[DFT (r2SCAN)] triclinic BaBi6O20P4 (P-1, #2), (001) face: depth of the conduction band minimum below the vacuum level in semilocal DFT = 2.08 eV, semilocal ionisation potential IP = E_vac − EV = 6.15 eV
[r2SCAN+rVV10] Li7TaO6 (R3), (11-23) surface (remark: a learned potential puts a cut that couldn't be used 0.25 J/m² lower): depth of the conduction band minimum below the vacuum level in semilocal DFT = -0.01 eV, semilocal ionisation potential IP = E_vac − EV = 4.99 eV
[r2SCAN+rVV10] RbAu (F-43m), (110) surface (remark: about 0.5 eV less on a face of like energy): depth of the conduction band minimum below the vacuum level in semilocal DFT = 2.12 eV, semilocal ionisation potential IP = E_vac − EV = 5.20 eV
[r2SCAN+rVV10] RbLi2Bi2SbTe3Se3 (Cm), (001) surface: depth of the conduction band minimum below the vacuum level in semilocal DFT = 0.79 eV, semilocal ionisation potential IP = E_vac − EV = 2.01 eV
[DFT (r2SCAN)] La2MgIrO6 (P21/c), (111) surface (remark: about 1.7 eV less on a face of like energy): depth of the conduction band minimum below the vacuum level in semilocal DFT = 4.49 eV, semilocal ionisation potential IP = E_vac − EV = 4.78 eV
[r2SCAN+rVV10] rhombohedral Zn6BiIO12 (R-3, #148), (11-20) face: depth of the conduction band minimum below the vacuum level in semilocal DFT = 5.62 eV, semilocal ionisation potential IP = E_vac − EV = 6.82 eV
[r2SCAN+rVV10] KBa2PCl2 (P63mc), (10-10) surface (remark: about 0.9 eV less on a face of like energy): depth of the conduction band minimum below the vacuum level in semilocal DFT = 1.72 eV, semilocal ionisation potential IP = E_vac − EV = 3.35 eV
[DFT (r2SCAN)] monoclinic WBa2O2N2 (P2_1/c, #14), (010) face: depth of the conduction band minimum below the vacuum level in semilocal DFT = 0.06 eV, semilocal ionisation potential IP = E_vac − EV = 3.37 eV
[DFT (r2SCAN)] triclinic barium divanadate (P-1, #2), (010) face: depth of the conduction band minimum below the vacuum level in semilocal DFT = 3.12 eV, semilocal ionisation potential IP = E_vac − EV = 7.13 eV